[PW91] orthorhombic BaPbZr2O6 (Pmm2), ε_biax = +3% in the (001) plane, all other strains zero (remark: doubtful): electron effective mass = 0.71 m_e
[LDA] trigonal MgZnO2 (P-3m1), +2.4% [11-20] uniaxial strain: electron effective mass = 0.29 m_e
[PBE] trigonal Lu2NAs (P3m1): electron effective mass = 0.27 m_e
[PBE] Mg4SSeTe2 (P3m1): electron effective mass = 0.21 m_e
[GFN1-xTB (tight binding)] orthorhombic B3P2N (Cmc21) (remark: doubtful): electron effective mass = 1.02 m_e
[r2SCAN] monoclinic CaVAsO6 (Cm), (001) in-plane biaxial strain of +0.5% (remark: doubtful): electron effective mass = 4.69 m_e
[PBEsol] monoclinic PbSe2O5 (P21/c) (remark: doubtful): electron effective mass = 1.93 m_e
[LDA] monoclinic InGaSSe (Pm), uniaxial [100] strain of +1.5%, laterally clamped: electron effective mass = 0.08 m_e
[r2SCAN] tetragonal Pb2WTeO8 (I-4): electron effective mass = 1.38 m_e
[revPBE] Pb5SSe2Te2 (Imm2) (remark: doubtful): electron effective mass = 0.17 m_e
[PBE] rhombohedral YAlN2 (R-3m): electron effective mass = 0.29 m_e
[PBEsol] tetragonal LaYAl2O6 (P4/mmm): electron effective mass = 0.50 m_e
[PBEsol] Cu2InAlO4 (Imm2), -1% biaxial strain in the (100) plane: electron effective mass = 0.57 m_e
[PBE+D3(BJ)] monoclinic B3Al2Sb5 (C2): electron effective mass = 0.31 m_e
[PBE] orthorhombic InBr (Cmcm): electron effective mass = 0.23 m_e
[mBJ] Ti3SiO8 (C2/m): electron effective mass = 1.10 m_e